silver tantalum oxide (AgTaO3) (P4/mbm)
functional: r²SCAN
valence-band separation E_v1 − E_v2: 0.00 eV

scandium sulfide (Sc2S3) (C2/c)
functional: r²SCAN
valence-band separation E_v1 − E_v2: 0.05 eV

K2LaAcS4 (P2/m)
functional: r²SCAN+rVV10
valence-band separation E_v1 − E_v2: 0.00 eV

intermetallic KNa2Bi (Fm-3m)
functional: r²SCAN+rVV10
valence-band separation E_v1 − E_v2: 0.00 eV

strontium lanthanum aluminum oxide (SrLaAlO4) (I4mm)
functional: r²SCAN
valence-band separation E_v1 − E_v2: 0.16 eV

strontium calcium oxide (SrCaO2) (R-3m)
functional: r²SCAN
valence-band separation E_v1 − E_v2: 0.00 eV

KNdP4O12 (C2/c)
functional: r²SCAN
valence-band separation E_v1 − E_v2: 0.04 eV

C11H14N4 (P-1)
functional: r²SCAN+rVV10
valence-band separation E_v1 − E_v2: 0.01 eV

potassium cerium gallium sulfide (KCeGaS4) (P21/m)
functional: r²SCAN+rVV10
valence-band separation E_v1 − E_v2: 0.48 eV

strontium magnesium uranium oxide (SrMgUO5) (C2/c)
functional: r²SCAN
valence-band separation E_v1 − E_v2: 0.07 eV

Rb2Er2TeS6 (C2/m)
functional: r²SCAN+rVV10
valence-band separation E_v1 − E_v2: 0.51 eV

KAg2NbBr8 (P-1)
functional: r²SCAN+rVV10
valence-band separation E_v1 − E_v2: 0.48 eV

C8H16N2S4 (P21/c)
functional: r²SCAN+rVV10
valence-band separation E_v1 − E_v2: 0.00 eV

cesium magnesium cadmium phosphide (Cs2MgCdP2) (P-4m2)
functional: r²SCAN+rVV10
valence-band separation E_v1 − E_v2: 0.00 eV

SrBr2·2H2O (C2/m)
functional: r²SCAN+rVV10
valence-band separation E_v1 − E_v2: 0.20 eV

BiTi2TaO8 (C2/m)
functional: r²SCAN
valence-band separation E_v1 − E_v2: 0.79 eV

barium strontium indium oxide (BaSr2In2O6) (I4mm)
functional: r²SCAN
valence-band separation E_v1 − E_v2: 0.11 eV

AcAl(PO4)2 (C2/m)
functional: r²SCAN
valence-band separation E_v1 − E_v2: 0.04 eV

magnesium oxide (MgO) (P42/mnm)
functional: r²SCAN
valence-band separation E_v1 − E_v2: 0.00 eV

RbAgCO3 (Ibca)
functional: r²SCAN
valence-band separation E_v1 − E_v2: 0.00 eV

kesterite AgCuZnSnSe4
functional: r²SCAN+rVV10
valence-band separation E_v1 − E_v2: 0.00 eV

potassium lead cadmium fluoride (K3PbCd2F9) (P-3m1)
functional: r²SCAN
valence-band separation E_v1 − E_v2: 1.54 eV

KNaTeO4 (P21/m)
functional: r²SCAN
valence-band separation E_v1 − E_v2: 0.00 eV

C3H3BrN2 (P21/c)
functional: r²SCAN+rVV10
valence-band separation E_v1 − E_v2: 0.00 eV